Computed values

formula, case, theory, remark, result
one In atom on a free-standing octahedral (1T) HfSe2 monolayer missing one Se atom from its upper face, -, rev-vdW-DF2 on r²SCAN+rVV10 geometries, the same calculation in r2SCAN+rVV10 missed its lab check, "adsorption energy at the most stable site, relative to the isolated atom (positive = bound) 2.15 eV; transition-state energy relative to the isolated atom, for passage through the sheet 0.65 eV; energy at the most stable site relative to an adatom on the pristine sheet 0.06 eV; transition-state energy for passing through the sheet, relative to an adatom on the pristine sheet 2.86 eV"
amorphous phase of InGaZnO4 (270 K/ps quench), "Zn atom (bonded to 4 O at 1.92 to 2.19 Å), melt-quench model no. 3, without defects", LAK on r²SCAN geometries, such values missed their lab check; a learned potential made the glass, QCC C_Q for Zn-67 29.3 MHz
gaseous GeH2(NCMe)⁻, "doublet, in loosely held pieces, anion of: (acetonitrile)dihydridogermanium", ωB97X-D3(BJ), -, ZPE correction 1.550 eV
an isolated pair of neutral Si and Hf atoms, "lowest electronic state found, positive if the Hf end is positive", scalar-relativistic r²SCAN, -, electric dipole moment at an internuclear distance of 1.2 Å 2.27 D; electric dipole moment at an internuclear distance of 1.3 Å 2.33 D; electric dipole moment at an internuclear distance of 1.4 Å 1.91 D; electric dipole moment at an internuclear distance of 1.5 Å 1.41 D; electric dipole moment at an internuclear distance of 1.6 Å 1.56 D; electric dipole moment at an internuclear distance of 1.8 Å 1.95 D
"(Zn, Sb) co-doped rutile TiO2 with 1 Zn and 2 Sb on Ti sites in 8 formula units", "stress-free orthorhombic cell (Imm2), most stable ordering examined, axes of the rutile prototype with a ≤ b", DFT (LDA), the same calculation in PBEsol on the r2SCAN+rVV10 structure missed its lab check, ε∞ along a 5.94; optical dielectric constant along the b axis 5.94; c-axis electronic dielectric constant 6.64
ion-pair production in the gas phase (e + ReOF5 → ReF5⁺ + O⁻ + e), -, B2GP-PLYP-D3(BJ)//ωB97X-D3(BJ), not checked against measurements, thermodynamic threshold (T = 0 K) 14.19 eV
"CoCp(CO)2 adsorbed on TiN(111), with a full layer of O in the places of the next N", "molecular adsorbate, areal density 1.08 nm⁻²", r²SCAN+rVV10, not checked against measurements; an idealized termination, adsorption energy (negative if bound) -0.63 eV
aqueous cleavage of the Ge-S bond of Ge(OH)3-SGeH3 (a cluster model of sulfur-passivated germanium) by HCl, "3 additional explicit water molecules, 1 M preassociated etchant, associative pathway", ωB97M-V/C-PCM//B3LYP-D4, this method missed its lab check, largest free energy barrier at 25 °C measured from the reactants or any preceding minimum 64.2 kJ mol⁻¹; log10(k_Eyring/s⁻¹) per bond at 25 °C with 1 mol/L pre-associated etchant 1.5
H interstitial in amorphous In2O3, "charge -1 (hydroxyl), O–In bond lengths 2.14, 2.17 and 2.27 Å, H to next O 1.49 Å", DFT (r2SCAN), a learned potential made the glass; this method's wavenumbers just missed their lab check, harmonic O–H bond-stretching wavenumber 2457 cm^-1; R_O-H 1.029 Å; net Bader charge of H 0.63 e
amorphous InGaZnO_x (In/Ga/Zn molar ratio 1/3/2), "Ga atom (neighbours O at 1.83, 1.84 and 1.89 Å; nearest metal Ga at 2.92 Å; 1.68 Å from the defect) with the most spin in its sphere at an O vacancy (charge +1; the missing O was bonded to 2 Ga and 1 Zn; nearest metals Ga at 1.7 Å, Ga at 1.7 Å, Zn at 2.6 Å, Ga at 3.3 Å and Zn at 3.5 Å)", DFT (r2SCAN), a learned potential made the glass; this form is never the stable one in HSE06, s-like net spin within the atom's PAW radius 0.105 electrons; p-orbital spin population in the atom's PAW sphere 0.118 electrons; d-projected spin population within the atomic PAW sphere 0.005 electrons
"amorphous SiO2 with a methylated surface, used as a model of SiOCH, having 2.8 Si-CH3 and 1.4 OH per square nanometer", "reaction C2H3O2* + H2 → AcOH + H* at a full inhibitor layer of acetic acid (bound by AcOH + OH* → C2H3O2* + H2O; 0.7 per nm²), simulation cell cross-section 1.45 nm²", ωB97M-V//r²SCAN+rVV10, r2SCAN+rVV10 missed its lab check on layers' densities and losses; one patch of a glass that a learned potential made; the slab may have a lower form, Ea from the adsorbed state 1.68 eV; TS energy relative to separated reactants 1.59 eV; ΔE_rxn (separated reactants → adsorbed products) 0.56 eV; overall energy change of reaction from isolated reactants to isolated products 1.06 eV; product desorption energy 0.49 eV
electron ionization of gaseous AlCl3(NH3) with neutral loss of AlCl3 to leave NH3⁺ and 2 free electrons, -, PBE0-D3(BJ)//ωB97X-D3(BJ), not checked against measurements, thermodynamic threshold (T = 0 K) 11.61 eV
surface reaction N2H4(ads) → 2 NH2(ads) on Mo(110) with 1.7 preadsorbed Cp ligands per nm², cell cross-section 1.75 nm^2, rev-vdW-DF2, this method missed its lab check on clean surfaces' barriers; any barrier to entering the layer is left out, apparent activation energy relative to the gas-phase reactant -1.20 eV
gas-phase reaction Hf(MeCp)2Me(OMe) + H2O → Hf(MeCp)2Me(OH) + MeOH, -, transition-state theory on PBE0-D3(BJ), not checked against measurements; the barrier from the reactants' complex may be much higher, "lg(k′/s⁻¹) at 200 °C and 100 Pa coreactant partial pressure, pseudo-first-order -1.3; lg(k′/s⁻¹) at 300 °C and 100 Pa coreactant partial pressure, pseudo-first-order -0.8; lg(k′/s⁻¹) at 400 °C and 100 Pa coreactant partial pressure, pseudo-first-order -0.5"
bare W(110), "Cl atom (bonded to Hf) of intact adsorbed HfCl4, coverage 0.88 per nm²", PBEsol ΔSCF on r²SCAN+rVV10 geometries, "its lab check passed, but had no case like this; a charge-transfer final state, so the main line may lie higher", Cl 2p3/2 core-electron binding energy (CEBE) from EF on a scale anchored to one measured line 198.30 eV
gaseous BH(SiMe3), name: hydrido(trimethylsilyl)boron, ωB97M-V//ωB97X-D3(BJ), not checked against measurements, adiabatic IP 6.79 eV